formula, space group, case, theory, remark, result
argutite (germania), -, "Ga(Ge)–V(O) center, charge 0, spin 1/2, about Cs symmetry, nucleus: Ge with 6 O at 1.88 to 1.90 Å, 3.41 Å from the atom with the most spin", DD-PBE0 on HSE06 geometries, this charge is never the stable one, quadrupole coupling eQVzz/h of ⁷³Ge 13.2 MHz; net spin on the atom (in its Voronoi cell) 0.017 electrons
wurtzite gallium(III) nitride, "P63mc, no. 186", "Sc(Ga)–V(N) center, charge -1, spin 1, about Cs symmetry, nucleus: Sc with 3 N at 2.11 to 2.13 Å, part of the defect and with the most spin", HSE06, "transition-metal guests' couplings missed their lab check; the ground state is unsure; the orbital term is left out, and may be large", isotropic ⁴⁵Sc hyperfine coupling a 2.85 MHz; axial ⁴⁵Sc hyperfine coupling b (A∥ = a + 2b) -5.62 MHz
CF4 on the (111) face of fluorinated bixbyite Y2O3 with 3.1 bridging F/nm², -, "intact molecule, surface coverage 0.52 nm^-2", ωB97M-V//r2SCAN+rVV10, not checked against measurements, adsorption energy (negative if bound) -0.44 eV
the first transition state in the aqueous cleavage of the Si-O bond of SiF3-OHf(OH)3 (a cluster model of a silicate of Hf) by F⁻, -, "3 further explicit waters, etchant at 1 mol/L, associative path; at this point: Si-F forms", ωB97M-V/SMD//B3LYP-D4, -, Si-O Wiberg bond order (bond to the leaving group) 0.89; intrinsic atomic orbital charge on the central Si 2.04 e; intrinsic atomic orbital charge on the leaving O -0.99 e; Si-F Wiberg bond order (forming bond) 0.17